Calculations on Fe_B in BN in F-43m (charge +1, atom: N with 3 B at 1.56 Å and 1 Fe at 1.74 Å, 1.7 Å from the defect) with HSE06 ΔSCF on r2SCAN geometries (remark: such values missed their lab check) yield a change in nitrogen 1s binding energy from its perfect-crystal value of 0.73 eV. Calculations on an N atom (bonded to 2 C and Zr, and to Hf of the surface; N-C 1.46 to 1.47 Å, N-Zr 2.30 Å, N-surface Hf 2.30 Å) of intact adsorbed ZrCp(NMe2)3 on clean monoclinic HfO2(-111) surface (coverage 0.76 per nm²) with PBEsol ΔSCF on r2SCAN+rVV10 geometries (remark: not checked against measurements) yield a N 1s core-level binding-energy shift relative to N bonded to 2 C and Zr in gaseous ZrCp(NMe2)3, averaged over 3 such atoms of 0.08 eV. With HSE06 ΔSCF on r2SCAN+rVV10 geometries, we obtain for an N atom (in a molecule with no bond to the surface; bonded to 2 C and Hf; accepting an H bond from O; one of 3 alike) of intact adsorbed HfCp(NMe2)3 on α-cristobalite SiO2 (101) with silanol number αOH = 4.9 nm⁻² (single silanols) (coverage 0.61 per nm²) (remark: not checked against measurements) a N 1s CLS referenced to N bonded to 2 C and Hf in free CpHf(NMe2)3, average of 3 like atoms of 0.78 eV.